Task: estimate the DFT-PBE result for a neutral native Ge interstitial in trigonal ordered Ge0.375Si0.625 in P3m1 (32-atom cell).
Answer: maximum host-atom displacement 1.437 angstrom

Task: estimate the MACE-MPA-0 (machine-learned potential) result for MgCdSn2O6 in R3.
Answer: Voigt–Reuss–Hill shear modulus 56.49 GPa, VRH-averaged elastic modulus E 148.6 GPa, maximum phonon frequency at Γ (simulation cell) 601.3 1/cm, ΔE_mix vs. R-3 CdSnO3 and R-3 MgSnO3 5.575 meV atom⁻¹, Poisson's ratio from the Hill-averaged bulk and shear moduli 0.316 and longitudinal acoustic velocity (polycrystalline average) 5.794 km/s